Simulation summary

r²SCAN run on TiAl2 [Pmmn], neutral antisite aluminum on the titanium sublattice, cell size N_atoms = 24 finished: density of states within about 0.4 eV of the Fermi energy = 0.597 states/eV per atom
MS-B86bl run on Nb5Fe [Cmmm], (100) surface, 6.8 Å thick finished: work function Φ = 4.44 eV